DFT results

At the HSE06 at r2SCAN's lattice level, C on Si's site next to Ge on Si's site in α-quartz SiO2 (P3221) (charge 0, C1 symmetry, local vibrational mode: the 3rd highest of 5, in a phonon gap) (remark: its lab check passed, but had no case like this) shows a ν_harm of 1011 cm^-1.